## Pr2InH2 in I4/mmm
DFT (r2SCAN) results
shear modulus: 28 GPa
Young's modulus: 73 GPa

## Au(111) on MgF2(101) (rutile structure)
r2SCAN+rVV10 results
remark: this method failed a lab check: a work of adhesion's change between two substrates
work of separation: 0.420 J/m²
work of adhesion (at most twice the metal's surface energy): 0.421 J/m²
contact angle: 131 degrees

## AlN/AlxGa1−xN (x = 0.4375) heterostructure on AlN(0001)
HSE06 with spin–orbit coupling results
electron barrier from the first layer into the second: -0.895 eV
calculated first layer's gap: 5.64 eV
calculated second layer's gap: 4.26 eV

## cubic Mg3ZnTe4 in P-43m
DFT (r2SCAN) results
bulk modulus: 40 GPa

## cubic LaRu2(111)/monoclinic MoO2(010)
r2SCAN+rVV10 results
work of separation: 2.45 J/m²
shortest distance across: 2.09 Å
contact potential: -3.24 eV

## tetragonal Hf3Ge2(100)/cubic Au(111), coincidence cell 2
r2SCAN+rVV10 results
work of separation: 3.42 J/m²
shortest distance across: 2.53 Å
contact potential: -1.78 eV

## rhombohedral TlSbTe2(0001)/cubic MgSe(100)
r2SCAN+rVV10 with HSE06 band edges results
valence offset (film less substrate): 1.35 eV
conduction offset (film less substrate): -1.07 eV

## LaxY1−xInO3 (x = 0.5)/LaScO3 heterostructure on Ba0.5Sr0.5Zr0.5Sn0.5O3(001)
a dielectric-dependent hybrid with spin–orbit coupling results
hole barrier from the first layer into the second: 0.0731 eV
calculated first layer's gap: 4.68 eV
calculated second layer's gap: 6.06 eV

## P6422 TaSi2(0001) on P6/mmm LaCu2(0001), fit 3
r2SCAN+rVV10 results
work of separation: 3.45 J/m²
shortest distance across: 2.22 Å
contact potential: 0.0381 eV

## tetragonal In(101)/cubic La2O3(110)
r2SCAN+rVV10 results
remark: this method failed a lab check: work of separation
work of separation: 0.792 J/m²

## tetragonal CuGa3As2Te2 in P-4m2
DFT (r2SCAN) results
density: 5.64 g/cm³
energy above competing phases: 16 meV/atom
cohesive energy: 3.21 eV/atom

## InxAl1−xAs (x = 0.375)/Al0.375Ga0.625As0.6875Sb0.3125 heterostructure on InP(001)
HSE06 with spin–orbit coupling results
electron barrier from the first layer into the second: 0.0139 eV
hole barrier from the first layer into the second: -0.458 eV
calculated first layer's gap: 1.61 eV
calculated second layer's gap: 1.17 eV

## Fm-3m Cu(100) on P4/ncc Sr3SiO5(100)
r2SCAN+rVV10 results
remark: this method failed a lab check: work of separation
work of separation: 0.808 J/m²

## Cmcm MgTi2O5(001) on Cmcm Al2TiO5(010)
r2SCAN+rVV10 results
work of separation: 1.52 J/m²
shortest distance across: 1.81 Å
interface dipole: -2.48 eV

## Sr3Co on a-HfSiO4
DFT (r2SCAN) results
remark: a learned potential made the glass
work function of the parted electrode: 2.54 eV

## monoclinic InTaO4(010)/HfO2(100) (Pca21)
r2SCAN+rVV10 with HSE06 band edges results
valence offset (film less substrate): -0.128 eV
conduction offset (film less substrate): -0.809 eV

## monoclinic Sr2SiO4
HSE06 with spin-orbit coupling where it matters, over all directions results
electron effective mass: 0.43 m_e

## P6/mmm ScB2(10-11) on Pm-3m TbMg(110)
r2SCAN+rVV10 results
work of separation: 2.44 J/m²
shortest distance across: 2.39 Å
contact potential: 0.147 eV

## Im-3m Mo(111) on Fm-3m Cu(111)
r2SCAN+rVV10 results
work of separation: 3.49 J/m²
shortest distance across: 2.38 Å
contact potential: -0.947 eV

## cubic Pt(110)/cubic ZrRu(110)
r2SCAN+rVV10 results
work of separation: 4.91 J/m²
shortest distance across: 2.56 Å
contact potential: 1.13 eV

## rock-salt MgSe
an estimate of the branch point (r2SCAN) results
height of the branch point above the valence-band top: 1.65 eV

## orthorhombic SiB3(110)/tetragonal Ga2AsP(001) [zincblende (100)]
r2SCAN+rVV10 results
work of separation: 2.20 J/m²
shortest distance across: 1.92 Å
interface dipole: -0.132 eV

## a-SiO2/(Ge,Ag)O_x/a-HfO2 (Ge:Ag = 75:25 in the interlayer)
DFT (r2SCAN) results
remark: a learned potential made the glass
threshold shift: -0.447 V
added thickness: 2.49 Å
energy per cation from its crystalline oxide: 0.193 eV

## tetragonal BaO2(001)/trigonal SrMg2N2(0001), coincidence cell 3
r2SCAN+rVV10 results
work of separation: 0.886 J/m²
shortest distance across: 1.62 Å
interface dipole: -0.169 eV

## I41/a SrWO4(001) on Fd-3m Ge(100)
r2SCAN+rVV10 with HSE06 band edges results
valence offset (film less substrate): -5.32 eV
conduction offset (film less substrate): -0.0379 eV

## I-42d MgGeAs2(001) on Pnma YCuS2(100)
r2SCAN+rVV10 with HSE06 band edges results
valence offset (film less substrate): 0.785 eV
conduction offset (film less substrate): -0.353 eV

## cubic Ta(110)/monoclinic AlGa3N4(010) [wurtzite (11-20)] stack
r2SCAN+rVV10 with HSE06 band edges results
remark: this method failed a lab check: a barrier's change between two metals on one substrate
electron barrier: 1.12 eV
hole barrier: 2.61 eV

## tetragonal ZrO2(100)/orthorhombic Ca3VN3(100), coincidence cell 2
r2SCAN+rVV10 results
work of separation: 1.25 J/m²
shortest distance across: 2.10 Å
interface dipole: 0.864 eV

## Sc3Si5 contact on CdTe(001)
r2SCAN with HSE06 band edges results
remark: this method failed a lab check: a barrier's change between two contacts on one III–V crystal; this method failed a lab check: a barrier's change between two nitrides or other such compounds on Si or Ge
electron barrier: 0.235 eV
hole barrier: 1.01 eV

## pyrochlore Bi2Sn2O7
HSE06 with spin-orbit coupling results
excess of the least direct gap over the band gap by HSE06 with spin-orbit coupling: 0.31 eV
narrowing of HSE06's band gap by spin-orbit coupling: 0.46 eV

## Ag(001)/Nb2O5(111) interface
r2SCAN+rVV10 with HSE06 band edges results
electron barrier: 0.510 eV

## Pnma NiSi(001) on Pnma Zr3N4(101)
r2SCAN+rVV10 results
remark: this method failed a lab check: work of separation
work of separation: 2.63 J/m²